At the DFT-PBEsol level, the (110) orthorhombic CdZn2S3 surface (Cmc2_1, no. 36) (slab thickness = 17.5 Å) shows a VBM depth below vacuum of 5.99 eV.
At the DFT-HSE06 level, the (001) pyrite-type FeTe2 surface (slab thickness = 12.4 Å) (remark: doubtful: this k-mesh is coarse for a metal) shows a VBM depth below vacuum of 5.63 eV.